DFT results

According to DFT-r2SCAN, MoCrAl (I4mm, No. 107) has an atomic volume of 14 Å3/atom.

According to r2SCAN+U, FrTiVF6 (Imma, No. 74) has a net magnetic moment μ of 0.4 μB/atom.

At the r2SCAN+rVV10 shifted to the HSE06 gap level, Na2CeGeSe4 (P2/m, No. 10) shows a calculated absorption onset relative to the band gap of 0.10 eV, a direct-transition absorption onset at α = 10 × 10⁴ cm⁻¹ of 1.59 eV, a direct-transition absorption coefficient α(589 nm) of 6.4 per μm and a limiting efficiency of a 0.5-micrometre-thick solar cell based on the direct absorption spectrum of 28.4 %.

At the r2SCAN+rVV10 level, RbNaAgAs (P2_1/m, No. 11) shows an atomic volume of 27 Å3/atom.

According to DFT-r2SCAN, CaPt3P (I4mm) has a bulk resistivity times mean free path along the axis where the product is largest of 17.0 ×10⁻¹⁶ Ω m².

According to DFT-r2SCAN, La3CoIn3Ge2 (P-62m, No. 189) has a zz component of the Ge electric-field-gradient tensor in its principal axis system of -12.4 ×10²¹ V/m², an EFG asymmetry parameter η at the Ge site of 0.00, an absolute value of the nuclear quadrupole coupling constant of germanium of 58.6 MHz and a highest NQR transition frequency for Ge of 9.77 MHz.

According to r2SCAN+rVV10, C10H4ClNO2S2 (Pnma, No. 62) has a N 2p orbital occupancy per atom of 3.3, a band center ε_2p − E_VBM of occupied N states of -4.03 eV, a S 3p orbital occupancy per atom of 3.4, a band center ε_3p − E_VBM of occupied S states of -4.26 eV, a Cl 3p orbital occupancy per atom of 5.6 and a band center ε_3p − E_VBM of occupied Cl states of -0.80 eV.

At the DFT-r2SCAN level, BiZrS2 (C2/c, No. 15) shows an optical reflectivity R at 450 nm of 35 %, an optical reflectivity R at 550 nm of 35 %, an optical reflectivity R at 633 nm of 41 % and an optical reflectivity R at 650 nm of 42 %.

According to r2SCAN shifted to the HSE06 gap with spin–orbit coupling, Bi3ZrNbO9 (P21) has a long-wavelength index of refraction of 2.33, an optical permittivity ε_opt of 5.44, a n at 589 nm of 2.42, a long-wavelength refractive-index anisotropy of 0.052, a birefringence at a wavelength of 589 nm of 0.060 and a constringence of 20.

According to DFT-r2SCAN, K5Mo4O14F (C2/c, No. 15) has a mean Bader charge on potassium atoms of 0.89 e, a mean Bader charge on molybdenum atoms of 2.72 e, a mean Bader charge on oxygen atoms of -1.04 e and a mean Bader charge on fluorine atoms of -0.78 e.

At the DFT-r2SCAN level, BaSiTeO6 (P312, No. 149) shows a basal-plane hole effective mass of 5.0 mₑ and an effective hole mass along the crystallographic c axis of 5.3 mₑ.

According to DFT-r2SCAN, Ag3(AsO4)2 (P2_1/c, No. 14) has a zz component of the As electric-field-gradient tensor in its principal axis system of -6.34 ×10²¹ V/m², an EFG asymmetry parameter η at the As site of 0.61, an absolute value of the nuclear quadrupole coupling constant of arsenic of 47.7 MHz and a highest NQR transition frequency for As of 25.3 MHz.

At the DFT-r2SCAN level, Y2NiGa3 (Cm, No. 8) shows an average interband ε₂ between 800 and 2500 nm of 32.

According to r2SCAN+rVV10, Rb2Cu2Cl5 (Ima2, No. 46) has a magnetization of 0.033 T and a spin polarization ratio at the Fermi level of -81 %.

According to DFT-r2SCAN, RbKTeO3 (P321, No. 150) has an average electron effective mass of 1.40 mₑ.

According to DFT-r2SCAN, CoNi4Ru (C2/m, No. 12) has a bulk resistivity times mean free path along the axis where the product is largest of 14.4 ×10⁻¹⁶ Ω m² and a degree of spin polarization of the current of 34 %.

At the DFT-r2SCAN level, Y2InN (R-3m) shows an unscreened free-electron (Drude) plasma energy of 4.14 eV, a minimum unscreened plasma energy over polarizations of 2.90 eV, a lowest plasmon energy of 7.83 eV, a solar absorptance at zero transmittance of 51 %, a visible transmittance T_vis at a film thickness of 10 nm of 37 % and a hyperbolic window width of 0.00 eV.

According to DFT-r2SCAN, YScS (Pmmn, No. 59) has an Y 4d orbital occupancy per atom of 2.1, a centre of gravity of the occupied Y 4d states with respect to the Fermi energy of -1.65 eV, a Sc 3d orbital occupancy per atom of 1.9, a centre of gravity of the occupied Sc 3d states with respect to the Fermi energy of -2.48 eV, a S 3p orbital occupancy per atom of 4.6 and a centre of gravity of the occupied S 3p states with respect to the Fermi energy of -5.49 eV.

According to r2SCAN+U, MnSnRuO6 (P4_2nm, No. 102) has a 300 K effective density of valence-band states N_V of 1.4e+20 cm⁻³, a ΔE to next VB (same spin) of 0.38 eV and an energy offset to the valence-band maximum of the other spin channel of 0.53 eV.

At the DFT-r2SCAN level, MgPd5Pt6 (Immm, No. 71) shows a DOS at E_F with SOC of 1.43 per eV per atom.

At the DFT-HSE06 level, Sm2MgIrO6 (P21/c) (remark: 4f levels left out) shows a calculated lowest direct bandgap of 1.52 eV.

According to DFT-r2SCAN, Ca6ZnAl (I4/mmm, No. 139) has a Zn 3d orbital occupancy per atom of 10, a centre of gravity of the occupied Zn 3d states with respect to the Fermi energy of -7.19 eV, an Al 3p orbital occupancy per atom of 3.6 and a centre of gravity of the occupied Al 3p states with respect to the Fermi energy of -1.18 eV.

At the DFT-r2SCAN level, Cu2AgZn6 (C2/m, No. 12) shows a rigidity modulus of 38.1 GPa, a modulus of elasticity in tension of 103 GPa, a Poisson's ratio (μ) of 0.35, a density ρ of 8.48 g/cc, a B of 112 GPa and an A_U of 6.1.

At the DFT-r2SCAN level, PbLaPaO2 (I4mm, No. 107) shows an average interband ε₂ between 800 and 2500 nm of 12.

At the DFT-r2SCAN level, Cu3TaSe2S2 (Cmm2) shows an incompressibility of 40 GPa.

According to DFT-r2SCAN, CaCu2 (C2/m, No. 12) has a ΔE_f of -0.1 eV/atom.

At the DFT-r2SCAN level, Ta4W3 (I4/mmm, No. 139) shows an optical reflectivity R at 450 nm of 50 %, an optical reflectivity R at 550 nm of 53 %, an optical reflectivity R at 633 nm of 55 % and an optical reflectivity R at 650 nm of 55 %.

According to DFT-r2SCAN, Pd7AuP2 (I4/mmm, No. 139) has a zz component of the P electric-field-gradient tensor in its principal axis system of 0.22 ×10²¹ V/m² and an EFG asymmetry parameter η at the P site of 0.00.

At the DFT-r2SCAN level, HoPtIn (P-62m, No. 189) shows a DOS at E_F with SOC of 0.72 per eV per atom.

At the DFT-r2SCAN level, SrMg3Pd (Pm-3m, No. 221) shows a strontium site moment of 0.10 μB and a palladium site moment of 0.09 μB.

At the r2SCAN+U level, LaVO3 (Imma, No. 74) shows a ΔE to next VB (same spin) of 0.00 eV.

At the DFT-r2SCAN level, La2PdAg2 (Amm2, No. 38) shows an ε_1 at 633 nm of -4.4 and an imaginary part of the dielectric constant at a wavelength of 633 nm of 11.